According to PET-OMat-S (machine-learned potential), Mg$_6$SnSb in Amm2, orthorhombic has a volume of 23.6 Å³/atom.